Simulation summary

Task: estimate the ωB97M-V/SMD//B3LYP-D4 result for the aqueous cleavage of the Si-N bond of Si(NH2)2(OH)-NHSiH3 (a cluster model of silicon nitride) by water (helped by acetic acid) (microsolvated by 3 extra waters, 1 mol/L etchant, associative route) (remark: this method missed its lab check).
Answer: ΔG(TS4) vs. separated reactants (Si-O formation, 25 °C) -6.4 kJ/mol, G(INT4, adduct) − G(separated reactants) at 25 °C -11.4 kJ/mol, G$_{rel}$ of the 5th intermediate (adduct, T = 25 °C, referenced to separated reactants) -16.1 kJ/mol, Gibbs energy of the sixth transition state relative to the separated reactants (2 H transfers, 25 °C) 3.4 kJ/mol, relative free energy ΔG of the adduct intermediate Int6 at 25 °C with the separated reactants taken as zero -43.3 kJ/mol and Gibbs energy of the seventh transition state relative to the separated reactants (Si-N breaks, 25 °C) -27.6 kJ/mol

Q: What does ωB97M-V/C-PCM//B3LYP-D4 give for the aqueous cleavage of the Si-Si bond of SiH2(SiH3)-SiH3 (a cluster model of silicon) by water (helped by ethylenediamine) (3 further explicit waters, etchant at 1 mol/L, associative path) (remark: this method missed its lab check)?
A: The ΔG‡ of TS4 (H transfer) measured from the separated reactants at 25 °C is 70.4 kJ/mol and the G(product complex) − G(separated reactants) at 25 °C is -40.4 kJ/mol.

Task: estimate the r2SCAN-D4/SMD//B3LYP-D4 result for water-induced Si–O bond scission in aqueous SiF$_{3}$-OSi(OH)$_{2}$F (a molecular model of SiO$_{2}$) (model with 3 extra explicit waters, reacting associatively in pure water) (remark: this method missed its lab check).
Answer: fourth transition-state free energy with respect to infinitely separated reactants (silicon–oxygen bond cleavage, 25 °C) 15.4 kJ/mol and G(product complex) − G(separated reactants) at 25 °C 1.8 kJ/mol

Q: What does ωB97M-V/SMD//B3LYP-D4 give for the aqueous cleavage of the Si-O bond of SiF3-OB(OH)3⁻ (a cluster model of borosilicate glass) by HF with H3O⁺ (3 further explicit waters, etchant at 1 mol/L, its parts already together, associative path) (remark: this method missed its lab check)?
A: The ΔG‡ of TS4 (H transfer) measured from the separated reactants at 25 °C is -34.6 kJ/mol, the G(INT4, adduct) − G(separated reactants) at 25 °C is -36.9 kJ/mol, the ΔG(TS5, Si-O breaking) at 25 °C relative to separated reactants is -26.0 kJ/mol and the G(product complex) − G(separated reactants) at 25 °C is -41.2 kJ/mol.

Task: estimate the LC-ωPBE-D3(BJ)/SMD//B3LYP-D4 result for HF$_{2}$⁻-mediated Ge–O bond scission in the GeO$_{2}$ model cluster Ge(OH)$_{2}$F-OGe(OH)$_{3}$ in water (microsolvated by 3 extra waters, 1 mol/L etchant, associative route) (remark: this method missed its lab check).
Answer: fourth transition-state free energy with respect to infinitely separated reactants (germanium–oxygen bond cleavage, 25 °C) 4.5 kJ/mol and G(product complex) − G(separated reactants) at 25 °C -21.0 kJ/mol

Task: estimate the ωB97M-V/C-PCM//B3LYP-D4 result for the Si-N cleavage reaction in silicon nitride wet etching by aqueous HF$_{2}$⁻ (model cluster Si(NH$_{2}$)(OH)$_{2}$-N(SiH$_{3}$)$_{2}$) (microsolvated by 3 extra waters, 1 mol/L etchant, associative route) (remark: this method missed its lab check).
Answer: fourth transition-state free energy with respect to infinitely separated reactants (silicon–nitrogen bond cleavage, 25 °C) 42.8 kJ/mol and G(product complex) − G(separated reactants) at 25 °C -39.7 kJ/mol

Task: estimate the ωB97M-V/C-PCM//B3LYP-D4 result for the aqueous cleavage of the Si-O bond of SiF3-OB(OH)3⁻ (a cluster model of borosilicate glass) by water (model with 3 extra explicit waters, reacting associatively in pure water) (remark: this method missed its lab check; no saddle was found, so a constrained structure stands in for it).
Answer: fourth transition-state free energy with respect to infinitely separated reactants (silicon–oxygen bond cleavage, 25 °C) 20.4 kJ/mol

Task: estimate the PBE0-D3(BJ)/SMD//B3LYP-D4 result for attack by H$_{3}$PO$_{4}$(aq) on the SiON model cluster Si(NH$_{2}$)$_{2}$(OH)-OSiH$_{3}$ with rupture of the Si–O bond (microsolvated by 3 extra waters, 1 mol/L etchant, associative route) (remark: this method missed its lab check; in ωB97M-V/SMD it lies below a neighboring minimum, so is no barrier from that side).
Answer: free energy of TS4 (2 hydrogen transfers) relative to the isolated reactants at 25 °C -12.6 kJ/mol

Q: What does LC-ωPBE-D3(BJ)/SMD//B3LYP-D4 give for aqueous-phase Si–N bond scission by HF + H$_{3}$O⁺ in the SiBN model cluster Si(NH$_{2}$)$_{3}$-NHBH$_{2}$ (3 more waters included explicitly, 1 mol dm⁻³ etchant with its components already associated, proceeds associatively) (remark: this method missed its lab check)?
A: The ΔG(TS4) vs. separated reactants (Si-F formation, 25 °C) is -83.4 kJ/mol, the G(INT4, adduct) − G(separated reactants) at 25 °C is -167.5 kJ/mol, the Gibbs energy of the fifth transition state relative to the separated reactants (Si-N breaks and 2 H transfers, 25 °C) is -49.7 kJ/mol and the G(product complex) − G(separated reactants) at 25 °C is -163.3 kJ/mol.

Task: estimate the ωB97M-V/C-PCM//B3LYP-D4 result for the aqueous HO$_{2}$⁻ etch step that breaks the Zr-O bond of the ZrO$_{2}$ model cluster Zr(OH)$_{3}$-OZr(OH)$_{3}$ but not the etchant's O-O bond (with 3 extra explicit water molecules and 1 M etchant, route where the new group first attaches to the metal) (remark: this method missed its lab check; includes the metal's uptake of water; the metal may hold too few waters; forms with a further bridge, which can be much lower, were left out).
Answer: free energy of TS4 (2 hydrogen transfers) relative to the isolated reactants at 25 °C -129.5 kJ/mol, Gibbs energy of the fourth intermediate relative to the separated reactants (with the bond whole and a new group other than water on the metal, 25 °C) -185.0 kJ/mol, ΔG(TS5, Zr-O breaking) at 25 °C relative to separated reactants -129.2 kJ/mol and G(product complex) − G(separated reactants) at 25 °C -122.9 kJ/mol

Q: What does r2SCAN-D4/SMD//B3LYP-D4 give for acid-mediated (H$_{3}$O⁺) hydrolytic rupture of the Si–O bond in the oxidized-SiGe model compound SiF$_{3}$-OGe(OH)$_{3}$ in water (microsolvated by 3 extra waters, 1 mol/L etchant, associative route) (remark: this method missed its lab check; probably too high, as the hydronium must stay beside the bond)?
A: The fourth transition-state free energy with respect to infinitely separated reactants (silicon–oxygen bond cleavage, 25 °C) is 54.4 kJ/mol and the G(product complex) − G(separated reactants) at 25 °C is 42.4 kJ/mol.

Q: What does r2SCAN-D4/SMD//B3LYP-D4 give for water-induced Ge–O bond scission in aqueous Ge(OH)$_{2}$F-OGe(OH)$_{3}$ (a molecular model of GeO$_{2}$) (model with 3 extra explicit waters, reacting associatively in pure water) (remark: this method missed its lab check)?
A: The fourth transition-state free energy with respect to infinitely separated reactants (germanium–oxygen bond cleavage, 25 °C) is 12.1 kJ/mol and the G(product complex) − G(separated reactants) at 25 °C is -0.3 kJ/mol.

Task: estimate the LC-ωPBE-D3(BJ)/SMD//B3LYP-D4 result for HF-mediated Si–O cleavage of SiF$_{3}$-OGe(OH)$_{3}$ in water (cluster model for the oxide of SiGe) (microsolvated by 3 extra waters, 1 mol/L etchant, associative route) (remark: this method missed its lab check; in ωB97M-V/SMD it lies below a neighboring minimum, so is no barrier from that side).
Answer: ΔG‡ of TS4 (H transfer) measured from the separated reactants at 25 °C 9.9 kJ/mol

Task: estimate the LC-ωPBE-D3(BJ)/SMD//B3LYP-D4 result for the aqueous cleavage of the Ta-O bond of TaO(OH)2-OTaO(OH)2 (a cluster model of Ta2O5) by HF2⁻ with NH4⁺ (3 further explicit waters, etchant at 1 mol/L, its parts already together, a path on which the metal first binds the new group) (remark: this method missed its lab check; no saddle was found, so a constrained structure stands in for it; in ωB97M-V/SMD it lies below a neighboring minimum, so is no barrier from that side; includes the metal's uptake of water; the metal may hold too few waters; forms with a further bridge, which can be much lower, were left out).
Answer: fourth transition-state free energy with respect to infinitely separated reactants (tantalum–oxygen bond cleavage, 25 °C) -95.9 kJ/mol

Task: estimate the ωB97M-V/SMD//B3LYP-D4 result for the breaking of the Si-C bond in a cluster model of SiC or SiCO, Si(CH$_{2}$SiH$_{3}$)$_{2}$(OH)-CH$_{2}$SiH$_{3}$, through acid hydrolysis with H$_{3}$O⁺ in water (with 3 extra water molecules treated explicitly, 1 mol L⁻¹ etchant, via a dissociative pathway) (remark: this method missed its lab check; no saddle was found, so a constrained structure stands in for it; in ωB97M-V/SMD it lies below a neighboring minimum, so is no barrier from that side; probably too high, as the hydronium must stay beside the bond).
Answer: Gibbs energy of the fourth transition state relative to the separated reactants (Si-O forms and H transfer, 25 °C) 110.7 kJ/mol

Q: What does r2SCAN-D4/SMD//B3LYP-D4 give for the aqueous cleavage of the Si-N bond of Si(OH)3-NHSi(CH3)3 (a cluster model of SiCN) by F⁻ (3 further explicit waters, etchant at 1 mol/L, associative path) (remark: this method missed its lab check)?
A: The fourth transition-state free energy with respect to infinitely separated reactants (silicon–nitrogen bond cleavage, 25 °C) is 34.2 kJ/mol and the G(product complex) − G(separated reactants) at 25 °C is -12.6 kJ/mol.